Simulation summary

When Si$_{3}$N$_{4}$ (trisilicon tetranitride) (P31c, no. 159) (α-Si$_{3}$N$_{4}$-type, tension along [0001] under uniaxial stress) is calculated with r²SCAN, the smallest silicon–nitrogen separation at maximum stress between atoms that were neighbours at zero strain is 1.71 Å and the max. Si-N interatomic distance at max. stress (zero-strain neighbor list) is 2.02 Å.
We ran HSE06 (partly with r2SCAN force constants) + T-matrix and Boltzmann transport on a phosphorus-for-zinc substitution in ZnSe (zinc monoselenide) (defect charge +1, concentration 1e20 cm⁻³, carrier-phonon scattering not included) (remark: the same calculation in r2SCAN missed its lab check on dopants that give free carriers; from a small supercell, whose images affect the defect strongly; rough, as an atom is too loosely held to be harmonic) and found that its avg. phonon-defect scattering rate (ΔM only, f = 0.5 THz) is 0.0051 ns⁻¹, its avg. phonon-defect scattering rate (ΔM only, f = 1 THz) is 0.10 ns⁻¹, its avg. phonon-defect scattering rate (ΔM only, f = 1.5 THz) is 0.81 ns⁻¹, its avg. phonon-defect scattering rate (ΔM only, f = 2 THz) is 5.4 ns⁻¹ and its avg. phonon-defect scattering rate (ΔM only, f = 3 THz) is 34 ns⁻¹.
When Sc-W co-doped m-HfO$_{2}$ (P21/c), 12.5 cat% Sc and 6.25 cat% W (cell and ions relaxed to zero stress, single Hf$_{26}$Sc$_{4}$W$_{2}$O$_{64}$ SQS cell) is calculated with HSE (remark: not checked against measurements), the calculated band-gap energy (counting any defect levels) is 3.8 eV.
When a single Ag adatom on bare TaC(100) is calculated with r2SCAN+rVV10 (remark: this method missed its lab check on barriers), the activation energy for adatom hopping along the easiest direction is 0.069 eV.